Ni3Al7 (Im-3m); r²SCAN; bulk modulus 126 GPa
AlFe3H (Pm-3m); PBEsol; phonon-limited resistivity at 300 K along the best direction 30.23 μΩ cm
NaHf3S6 (P-3m1); r2SCAN+rVV10; plasma frequency along b 3.24 eV; plasma frequency along c 0.22 eV; highest plasma frequency of any direction 3.24 eV
GaInCu2Te4 (I-4), temperature: 600, bands: hse06, carriers: holes, doping: 19; perturbation theory (r2SCAN); electronic permittivity, as AMSET was given it 11.6